FeCoTe₄ (space group P2₁/c) was studied in DFT-r2SCAN, where its volume equals 22.3 Å³/atom. Ti on Nb's site in Li7NbO6 (space group R3) (in the growth that favours it most) was studied in r2SCAN with HSE06 band edges (remark: The perfect crystal gains by a distortion that a defect or a carrier set off in another calculation, so it is probably unstable at 0 K, and these numbers are for the undistorted form), where its ΔHf (EF = E_VBM + Eg/2) equals 0.03 eV. AlIn₂Pt₂RhZr₃ (space group Amm2) was studied in DFT-r2SCAN, where its Vzz(Pt) equals 35.6 ×10²¹ V/m² and its electric field gradient asymmetry η at the platinum nucleus equals 0.31. spinel V₂FeO₄ was studied in DFT-HSE06, where its unit-cell parameter a equals 8.454 Å. In experiments on V2FeO4 (Fd-3m), a = 8.453 Å (coulsonite). Within r2SCAN+rVV10, HgC4N2H4Cl2 (space group C2/m) is found to have an rms displacement u_rms of Hg along [100] at T = 298 K of 0.180 Å, a square root of the b-axis mean-square displacement of Hg at 298 K of 0.138 Å, a r.m.s. amplitude of thermal vibration of Hg along the c-axis at T = 298 K of 0.155 Å, an rms displacement u_rms of C along [100] at T = 298 K of 0.151 Å, a square root of the b-axis mean-square displacement of C at 298 K of 0.147 Å and a r.m.s. amplitude of thermal vibration of C along the c-axis at T = 298 K of 0.202 Å. C₁₄H₁₄N₂O₃ (space group P-1) was studied in r2SCAN+rVV10 shifted to the HSE06 gap, where its V-number equals 10. CsTmCdTe3 (space group Cmcm) (on the r2SCAN+rVV10 structure) was studied in G0W0 and the Wannier-Mott model, for the lowest exciton, which may be dark or indirect (remark: with the binding by the Wannier–Mott model; 4f levels left out), where its calculated opt. band gap equals 2.77 eV. Experiment gives it a band gap of 2.01 eV (orthorhombic). Mg2Ir (space group I4/mcm) was studied in DFT-r2SCAN, where its Vzz(Ir) equals -46.7 ×10²¹ V/m² and its electric field gradient asymmetry η at the iridium nucleus equals 0.00. Within DFT-r2SCAN, PtPd₆Ni₂ (space group C2/m) is found to have a Vzz(Pt) of -3.08 ×10²¹ V/m² and an electric field gradient asymmetry η at the platinum nucleus of 0.17. Ni₃Co₃Nb₂ (space group Pmmm) was studied in r2SCAN+SOC, where its MAE per unit volume equals 0.0007 MJ/m³ and its magneto-crystalline anisotropy energy E_MCA equals 0.0002 meV per magnetic atom. Within r2SCAN+rVV10, InZnAgTe₃ (space group Cm) is found to have a one-dimensional r.m.s. amplitude of vibration of silver atoms at 0 K of 0.053 Å, a one-dimensional r.m.s. amplitude of vibration of zinc atoms at 0 K of 0.052 Å, a one-dimensional r.m.s. amplitude of vibration of indium atoms at 0 K of 0.044 Å and a one-dimensional r.m.s. amplitude of vibration of tellurium atoms at 0 K of 0.042 Å. Within DD-RSH-CAM, selenium-site nitrogen in CdCu₂GeSe₂S₂ (space group C2) is found to have an acceptor ionization energy (0/−1) of 0.93 eV and an acceptor level (0/−1) below Ec of 0.71 eV.